DFT results

1. step N2H4* + Br* → NH2NH* + HBr* on Mo(110) with a preadsorbed Br coverage of 3.6 nm⁻², slab area 1.12 × 10⁻¹⁴ cm² per cell: RPBE//rev-vdW-DF2 (remark: the clean surface's value is doubtful) transition-state energy relative to that on the clean surface, both referenced to the gas phase 0.53 eV
2. step RhCl(CO)2* + B* → Rh(CO)2* + BCl* on Rh(111) with a preadsorbed B coverage of 23.8 nm⁻², slab area 1.01 × 10⁻¹⁴ cm² per cell: r2SCAN+rVV10//rev-vdW-DF2 (remark: the same calculation in rev-vdW-DF2 missed its lab check on clean surfaces' barriers; the layer has a lower arrangement that the search missed; the barrier may be too high, as the path starts above the reactants' lowest state; the surface itself rearranges; the layer rearranges into a lower form than its reference; the slab's lower magnetic state isn't used) transition-state energy relative to that on the clean surface, both referenced to the gas phase 0.78 eV
3. the reaction CH3OH* → CH2OH* + H* on Ru(0001) precovered with 1.3 (EtCp) per nm², 1.59 nm² cell: optB88-vdW//rev-vdW-DF2 (remark: the same calculation in rev-vdW-DF2 missed its lab check on clean surfaces' barriers; the clean surface's cell may differ in width) transition-state energy relative to that on the clean surface, both referenced to the gas phase 0.17 eV
4. reaction Ir(C2H4)2(Cp)* → Ir(cyclo[CCHCHCHCH])(C2H4)2* + H* on Ir(211) precovered with 5.5 H per nm², slab area 1.82 × 10⁻¹⁴ cm² per cell: optB88-vdW//rev-vdW-DF2 (remark: the same calculation in rev-vdW-DF2 missed its lab check on clean surfaces' barriers; the clean surface's value is doubtful; it binds differently on the clean surface) transition-state energy relative to that on the clean surface, both referenced to the gas phase 1.48 eV